We ran HSE06 hybrid DFT on Fe3Si (triiron silicide) (space group Pm-3n) and found that its DOS within ~0.4 eV of EF is 0.272 states/eV per atom, its spin polarization near EF is -45.62 % and its largest atomic spin magnetic moment is 3.011 Bohr magnetons. Experimentally, Fe3Si (D0_3 (AlFe3 type), Fm-3m) has an ordered moment of 2.2 μB (for Fe, 0 K, C site).
We ran r2SCAN meta-GGA on GaAuCu2Se4 (space group I-42m) and found that its DOS within ~0.4 eV of EF is 0.555 states/eV per atom.
We ran MS0 on CrFeNi8 (space group P4/n) (2 + 2 superlattice) and found that its DOS within ~0.4 eV of EF is 0.848 states/eV per atom, its spin polarization near EF is -34.65 % and its largest atomic spin magnetic moment is 3.089 Bohr magnetons.
When Ti6CN2 (space group P-31m) is calculated with HLE17, the DOS within ~0.4 eV of EF is 0.812 states/eV per atom, the spin polarization near EF is -18.42 % and the largest atomic spin magnetic moment is 0.332 Bohr magnetons.
When Pd2Cu2Ni3Mo (space group Pm) (2/2 superlattice) is calculated with HISS, the DOS within ~0.4 eV of EF is 0.472 states/eV per atom.
We ran DFT (PBEsol) on Ir3Sn (space group Pm-3m) and found that its DOS within ~0.4 eV of EF is 0.993 states/eV per atom.
We ran r2SCAN meta-GGA on Fe2NiCo (space group Imm2) and found that its DOS within ~0.4 eV of EF is 0.844 states/eV per atom, its spin polarization near EF is -69.35 % and its largest atomic spin magnetic moment is 2.685 Bohr magnetons.
We ran HSE12 on NiCo3 (space group P4/mmm) and found that its DOS within ~0.4 eV of EF is 0.338 states/eV per atom, its spin polarization near EF is -46.51 % and its largest atomic spin magnetic moment is 2.001 Bohr magnetons.
When Hf2Zr2C (space group P4/mmm) (1 + 1 superlattice) is calculated with DFT (PBEsol), the DOS within ~0.4 eV of EF is 1.068 states/eV per atom.
When Al2Cu4NbTi (space group P4/mmm) (1/1 superlattice) is calculated with WC, the DOS within ~0.4 eV of EF is 0.575 states/eV per atom, the spin polarization near EF is 1.86 % and the largest atomic spin magnetic moment is 0.518 Bohr magnetons.
We ran DFT (PBEsol) on CuBa2O3 (space group Immm) and found that its DOS within ~0.4 eV of EF is 0.123 states/eV per atom.
We ran HSE06 hybrid DFT on TaNbIr6 (space group P-6m2) (1 + 1 superlattice) and found that its DOS within ~0.4 eV of EF is 0.267 states/eV per atom.
When MoAl5 (space group P6322) is calculated with BLYP, the DOS within ~0.4 eV of EF is 0.214 states/eV per atom.
We ran DFT (PBEsol) on In2Cu2PtPdZr2 (space group Pmmm) (2/2 superlattice) and found that its DOS within ~0.4 eV of EF is 0.427 states/eV per atom.
We ran MN15-L on C15 Co2Ti (space group Fd-3m) and found that its DOS within ~0.4 eV of EF is 1.267 states/eV per atom.
We ran DFT-LDA on CuAgAlFeS4 (space group I-4) (1 + 1 superlattice) (remark: not the ground state) and found that its DOS within ~0.4 eV of EF is 0.515 states/eV per atom, its spin polarization near EF is -12.39 % and its largest atomic spin magnetic moment is 3.057 Bohr magnetons.